First-principles data

- RbPbNbS4 (P21/m): r2SCAN+rVV10 average volume of rubidium atoms by Bader partitioning 28.5 Å^3, average volume of lead atoms by Bader partitioning 24.6 Å^3, average volume of niobium atoms by Bader partitioning 14.0 Å^3, average volume of sulfur atoms by Bader partitioning 34.0 Å^3